Computed values

Calculations on Mg3ZnO4 [Pm-3m, cubic] with DD-r2SCANH with spin-orbit coupling yield an excess of the smallest direct bandgap over the fundamental bandgap at the DD-r2SCANH level of 1.07 eV.

Calculations on Li10Au3Zn4GaAl2As10 [C222, orthorhombic] with DD-r2SCANH with spin-orbit coupling yield an excess of the smallest direct bandgap over the fundamental bandgap at the DD-r2SCANH level of 0.00 eV.

With DD-r2SCANH with spin-orbit coupling, we obtain for GeSi3 [Pna2_1, orthorhombic] an excess of the smallest direct bandgap over the fundamental bandgap at the DD-r2SCANH level of 0.04 eV.

With DD-r2SCANH with spin-orbit coupling, we obtain for RbGeI3 [R3m] an excess of the smallest direct bandgap over the fundamental bandgap at the DD-r2SCANH level of 0.14 eV.